First-principles data

Within HSE06 with spin–orbit coupling, hole carriers in B2CaO6Zr (space group #148) is found to have a peak thermoelectric power factor per relaxation time at room temperature of 21 ×10¹⁰ W/(m K² s), a peak thermoelectric power factor per relaxation time at 600 K of 32 ×10¹⁰ W/(m K² s) and a peak thermoelectric power factor per relaxation time at 900 K of 33 ×10¹⁰ W/(m K² s).
Experiment gives CNa2O3 (C2/m) a formation enthalpy of -1131 kJ/mol, or -1.954 eV/atom (298 K). Within r²SCAN, natrite (CNa2O3) is found to have a formation energy per atom of -1.9 eV atom⁻¹.
Within r²SCAN, skutterudite IrSb3 is found to have an average vibrational frequency of the iridium atoms of 143 1/cm and an average vibrational frequency of the antimony atoms of 149 1/cm.
Within r²SCAN, Ba2RhNbO6 (space group Fm-3m) (at 600 K) is found to have a phonon frequency below which 50% of the heat is carried for a grain size of 100 nm of 112 1/cm and a phonon frequency below which 90% of the heat is carried for a grain size of 100 nm of 331 1/cm.
Within r2SCAN+U+rVV10, CdI2-type NiO2 (calculated at 600 K) is found to have a κ_L,a of 180 W/m-K, a κ_L,b of 180 W/m-K and a phonon thermal conductivity parallel to c of 2.6 W/m-K.
CB electrons in BaFMgP (space group #129) was studied in r2SCAN with spin–orbit coupling, where its thermoelectric power at 600 K and a carrier density of 1e+18 cm⁻³ equals -511 μV/K, its thermoelectric power at 600 K and a carrier density of 1e+19 cm⁻³ equals -316 μV/K, its thermoelectric power at 600 K and a carrier density of 1e+20 cm⁻³ equals -142 μV/K and its thermoelectric power at 600 K and a carrier density of 1e+21 cm⁻³ equals -46 μV/K.
Within r²SCAN, BaGa3LaO7 (space group #35) (remark: signs depend on the cell's orientation) is found to have a piezoelectric stress coefficient e15 of -0.32 C/m2, a piezoelectric stress coefficient e24 of 0.48 C/m2, a piezoelectric stress coefficient e31 of 0.06 C/m2, a piezoelectric stress coefficient e32 of 0.31 C/m2 and a piezoelectric stress coefficient e33 of 0.32 C/m2.
AsAuGe (space group #5) (calculated at 600 K) was studied in r²SCAN, where its lattice thermal conductivity κ_L of an individual 100 nm crystallite along the a axis equals 3.7 W/m-K, its intragrain lattice thermal conductivity along b for a grain size of 100 nm equals 5.8 W/m-K and its intragranular κ_lat along the c axis (grain size 100 nm) equals 6.4 W/m-K.